First-principles data

DD-r²SCANH with spin-orbit coupling gives weberite-type Na₂Te₂O₇ a calculated bandgap of 4.18 eV.
HSE06 gives LaBiOSe2 (P4/nmm) a calculated bandgap of 1.03 eV.
G0W0 with spin-orbit coupling predicts that CsSb2F7 (C2/c) has a calculated bandgap of 7.46 eV.
DD-r²SCANH with spin-orbit coupling gives Cd₄Te₃Se (Pmm2) a calculated bandgap of 1.46 eV.
r²SCAN gives Mg₃Ir₂In₂ (P6₃/mmc) a calculated bandgap of 0.00 eV.
HSE06 predicts that MnCr₂Te₄ (C2/m) has a calculated bandgap of 0.00 eV.
r²SCAN predicts that Cu3Au-type ScPt₃ has a calculated bandgap of 0.00 eV.
HSE06 predicts that AlZr6N4 (Cmcm) has a calculated bandgap of 0.00 eV.
HSE06 predicts that chalcopyrite cadmium germanium phosphide has a calculated bandgap of 1.75 eV. In the lab, it shows a band gap of 1.8 eV (chalcopyrite, 298 K).
HSE06+D3 predicts that Ag₂SnSeS₂ (Cmc2₁) has a calculated bandgap of 1.15 eV.
HSE06 predicts that Sr5PbNb36O96 (Pm) has a calculated bandgap of 3.79 eV.
r²SCAN gives RbScS₂ (R3̄m) a calculated bandgap of 2.13 eV.
HSE06 predicts that CuGe12Si16Sb3 (P1) has a calculated bandgap of 0.58 eV.
HSE06 predicts that Cd3BeS4 (I-42m) has a calculated bandgap of 2.75 eV.
HSE06 gives Ag2SnTe3 (Cc) a calculated bandgap of 0.30 eV. Measurements on Ag2SnTe3 (phase not stated) find a band gap of 0.08 eV (electrical).
r²SCAN+rVV10 predicts that Sc₅CuIn₃ (P6₃/mcm) has a calculated bandgap of 0.00 eV.
r²SCAN predicts that cubic quadruple perovskite PbMn₇O₁₂ has a calculated bandgap of 0.00 eV.
G0W0 with spin-orbit coupling predicts that Ba₂CaBi₂ (Cmc2₁) has a calculated bandgap of 1.34 eV.
HSE06 predicts that ZrWO₄ (P1̄) has a calculated bandgap of 1.53 eV.
r²SCAN predicts that Ti₁₆Sn₃VO₄₀ (P1) has a calculated bandgap of 1.06 eV.
r²SCAN predicts that Ga₃₂Al₁₅O₆₉(BO₃) (P3) has a calculated bandgap of 4.04 eV.
r²SCANh predicts that GaZr₃N₂ (P6₃/mmc) has a calculated bandgap of 0.00 eV.
HSE06 predicts that RbAg₇Ta₄Nb₄O₂₄ (I4mm) has a calculated bandgap of 2.87 eV.
optB86b-vdW gives RbIrAs (P4/nmm) a calculated bandgap of 0.00 eV.